Simulation summary

r²SCAN predicts that a neutral O interstitial in B-Ta2O5 (C2/c) (28-atom cell, Ta-rich) has a defect formation energy of 6.2 eV.

GGA-PBEsol predicts that a neutral vacant Ti site (site 5 of 5) in Ti₅Nb₂C₆N (P1, #1) (28-atom cell, chemical potentials of the pure elements) has a defect formation energy of 7.3 eV.